formula, system, theory, remark, result
amorphous In-Zn oxide (In:Zn = 2:1), "O atom (neighbours In at 2.14 Å (which has 5 O), In at 2.19 Å (5 O), In at 2.31 Å (4 O), In at 2.54 Å (6 O); 2.1 Å from the defect) at an O vacancy (charge 0; the missing O was bonded to 3 In; nearest metals In at 1.9 Å, In at 2.0 Å, In at 2.5 Å, Zn at 3.0 Å and Zn at 3.1 Å)", DFT-r2SCAN, such values missed their lab check; a learned potential made the glass, ¹⁷O quadrupolar coupling constant C_Q 2.97 MHz; ηQ 0.34
"gallium zinc oxide (amorphous, 5 Ga per 1 Zn)", "O atom (bonded to 3 Ga; 3.44 Å from the defect) at an O vacancy (charge 0; the missing O was bonded to 3 Ga; nearest metals Ga at 1.4 Å, Ga at 1.6 Å, Ga at 2.6 Å, Ga at 3.3 Å and Ga at 3.3 Å)", DFT-r2SCAN, such values missed their lab check; a learned potential made the glass; includes a lasting rearrangement of the glass, ¹⁷O quadrupolar coupling constant C_Q 4.19 MHz; ηQ 0.10
"indium gallium oxide (amorphous, 2 In per 1 Ga)", "O atom (of a hydroxyl; neighbours Ga at 2.04 Å (which has 6 O), In at 2.32 Å (5 O), In at 2.39 Å (6 O); H at 0.971 Å; 0.97 Å from the defect) at interstitial H (charge +1; as a hydroxyl; nearest metals Ga at 2.4 Å, In at 2.6 Å, Ga at 2.9 Å, In at 2.9 Å and In at 3.1 Å)", HSE06 on r2SCAN geometries, such values missed their lab check; a learned potential made the glass, ¹⁷O quadrupolar coupling constant C_Q -6.40 MHz; ηQ 0.61
"indium zinc oxide (amorphous, 1 In per 3 Zn)", "O atom (bonded to 3 In and 1 Zn; to 3 In without the defect; 3.08 Å from the defect) at an O vacancy holding two H (charge +2; as one H on metal and a hydroxyl; the missing O was bonded to 3 In and 1 Zn; nearest metals Zn at 1.7 Å, In at 2.0 Å, In at 2.6 Å, In at 3.0 Å and In at 3.6 Å)", DFT-r2SCAN, such values missed their lab check; a learned potential made the glass, ¹⁷O quadrupolar coupling constant C_Q 3.36 MHz; ηQ 0.30
amorphous In-Ga-Zn-O (In:Ga:Zn = 2:1:1), "O atom (bonded to 3 In and 1 Ga at 1.93 to 2.22 Å), no defects, quench #8", HSE06 on r2SCAN geometries, such values missed their lab check; a learned potential made the glass, ¹⁷O quadrupolar coupling constant C_Q -2.06 MHz
"gallium zinc oxide (amorphous, 2 Ga per 1 Zn)", "O atom (bonded to 2 Ga and 1 Zn at 1.83 to 2.02 Å), no defects, quench #6", DFT-r2SCAN, such values missed their lab check; a learned potential made the glass, ¹⁷O quadrupolar coupling constant C_Q 6.19 MHz; ηQ 0.41
"indium gallium oxide (amorphous, 1 In per 2 Ga)", "O atom (bonded to 1 In and 2 Ga at 1.82 to 2.09 Å), no defects, quench #5", HSE06 on r2SCAN geometries, such values missed their lab check; a learned potential made the glass, ¹⁷O quadrupolar coupling constant C_Q 3.91 MHz
amorphous In-Ga-Zn-O (In:Ga:Zn = 3:2:1), "O atom (bonded to 3 In at 2.03 to 2.07 Å), no defects, quench #4", HSE06 on r2SCAN geometries, such values missed their lab check; a learned potential made the glass, ¹⁷O quadrupolar coupling constant C_Q 5.85 MHz
amorphous Ga-Zn oxide (Ga:Zn = 1:2), "O atom (bonded to 1 Ga and 3 Zn; 2.95 Å from the defect) at an O vacancy (charge +2; the missing O was bonded to 1 Ga and 3 Zn; nearest metals Zn at 2.3 Å, Zn at 2.8 Å, Zn at 3.3 Å, Zn at 3.3 Å and Zn at 3.6 Å)", HSE06 on r2SCAN geometries, such values missed their lab check; a learned potential made the glass; includes a lasting rearrangement of the glass, ¹⁷O quadrupolar coupling constant C_Q -1.86 MHz
amorphous-phase Ga2O3, "O atom (of a hydroxyl; neighbours Ga at 1.88 Å (which has 4 O), Ga at 1.94 Å (5 O); H at 0.976 Å; 0.98 Å from the defect) at interstitial H (charge +1; as a hydroxyl; nearest metals Ga at 2.5 Å, Ga at 2.5 Å, Ga at 2.8 Å, Ga at 2.9 Å and Ga at 3.2 Å)", HSE06 on r2SCAN geometries, "such values missed their lab check; a learned potential made the glass; includes a lasting rearrangement of the glass; the sign means little, as η is near 1", ¹⁷O quadrupolar coupling constant C_Q -6.41 MHz; ηQ 0.91
amorphous In-Ga-Zn-O (In:Ga:Zn = 2:3:1), "O atom (bonded to 2 In and 1 Ga; 3.83 Å from the defect) at an O vacancy holding one H (charge -1; as H on metal; the missing O was bonded to 3 In; nearest metals In at 1.8 Å, In at 2.3 Å, In at 2.5 Å, Zn at 2.9 Å and Ga at 3.0 Å)", DFT-r2SCAN, "such values missed their lab check; a learned potential made the glass; metals trap two of the electrons, and in HSE06 such forms are almost never as stable as charge +1", ¹⁷O quadrupolar coupling constant C_Q 5.08 MHz; ηQ 0.53
"indium gallium oxide (amorphous, 1 In per 5 Ga)", "O atom (bonded to 1 In and 2 Ga at 1.83 to 2.12 Å), no defects, quench #6", HSE06 on r2SCAN geometries, such values missed their lab check; a learned potential made the glass, ¹⁷O quadrupolar coupling constant C_Q 4.61 MHz